First-principles data

formula & space group & case & theory & remark & surface energy [J/m2] \\
\hline
Nb6Mn6ZnGaSi4 & Pmm2 & (121) surface & r2SCAN & - & 2.21 \\
(1 0 0)-oriented monoclinic Mn2VO5 surface & C2/c & - & r2SCAN & - & 0.73 \\
(1 0 0)-oriented triclinic BiPa2S6 surface & P-1 & - & r²SCAN+rVV10 & - & 0.59 \\
(0 0 1)-oriented orthorhombic Zr3Ta2Ga2Si surface & Cmcm & - & r2SCAN & - & 2.32 \\
(10-10)-oriented hexagonal HfZn3 surface & P6_3/mmc & - & r2SCAN & - & 1.27 \\
(2 1 1)-oriented Heusler Co2FeGe surface & Fm-3m & - & r2SCAN & - & 2.26 \\
(2 3 1)-oriented tetragonal WTc4 surface & I4/m & - & r2SCAN & - & 2.76 \\
(2 2 1)-oriented cubic NaCuMn3Se4 surface & P-43m & - & r2SCAN & may be polar & 0.58 \\
(1 0 -1)-oriented monoclinic Pd4P surface & Pm & - & r2SCAN & - & 1.35 \\
(1 0 1)-oriented monoclinic Cd3SeS2 surface & Cc & - & r²SCAN+rVV10 & - & 0.54 \\
(3 1 -2)-oriented monoclinic VPd2 surface & C2/c & - & r2SCAN & - & 1.77 \\
(1 1 0)-oriented tetragonal CuBeTiPN4 surface & I-4 & - & r2SCAN & - & 2.52 \\